According to HSE06, InSrNaO3 in C2/m, monoclinic has a formation energy of -2.0 eV atom⁻¹.
At the r2SCAN+D4 level, Y2UO6 in Immm shows a V/N of 12 A^3/atom.